Calculated properties

tetragonal V₃CrMn₂ intermetallic (P4/mmm)
functional: r²SCAN with spin–orbit coupling
orbital contribution to the Cr magnetic moment with spins oriented along the c axis: -0.005 μ_B
orbital contribution to the Mn magnetic moment with spins oriented along the c axis: 0.011 μ_B
orbital magnetic moment of chromium with spins along the a axis: -0.006 μ_B
orbital magnetic moment of manganese with spins along the a axis: 0.011 μ_B

tetragonal FePd₆Au intermetallic (P4/mmm)
functional: r²SCAN with spin–orbit coupling
orbital contribution to the Fe magnetic moment with spins oriented along the c axis: 0.066 μ_B
m_orb(Fe) for M ∥ [110]: 0.062 μ_B
m_orb(Au) for M ∥ [110]: 0.010 μ_B

trigonal Sc₃TaFe₈ intermetallic (P3m1)
functional: r²SCAN with spin–orbit coupling
orbital contribution to the Ta magnetic moment with spins oriented along the c axis: -0.017 μ_B
orbital magnetic moment of tantalum with spins along the a axis: -0.032 μ_B

orthorhombic Cr₂Rh₃Zn intermetallic (Pmmm)
functional: r²SCAN with spin–orbit coupling
orbital contribution to the Cr magnetic moment with spins oriented along the c axis: 0.017 μ_B
orbital magnetic moment of chromium with spins along the a axis: 0.011 μ_B

Mn2Rh6B (Fm-3m)
functional: r²SCAN with spin–orbit coupling
orbital contribution to the Mn magnetic moment with spins oriented along the c axis: 0.016 μ_B
orbital contribution to the Rh magnetic moment with spins oriented along the c axis: -0.002 μ_B
orbital magnetic moment of manganese with spins along the a axis: 0.021 μ_B

tetragonal FeSc₂GeC (P4/mmm)
functional: r²SCAN with spin–orbit coupling
orbital magnetic moment of iron with spins along the b axis: 0.033 μ_B

orthorhombic TaFeNiRh intermetallic (Pmmm)
functional: r²SCAN with spin–orbit coupling
orbital magnetic moment of iron with spins along the a axis: 0.055 μ_B
orbital magnetic moment of nickel with spins along the a axis: -0.005 μ_B
orbital magnetic moment of rhodium with spins along the a axis: 0.010 μ_B
orbital magnetic moment of iron with spins along the b axis: 0.043 μ_B

tetragonal Ni₄Pt₅ intermetallic (I4/mmm)
functional: r²SCAN with spin–orbit coupling
orbital contribution to the Ni magnetic moment with spins oriented along the c axis: 0.014 μ_B
orbital magnetic moment of nickel with spins along the a axis: -0.001 μ_B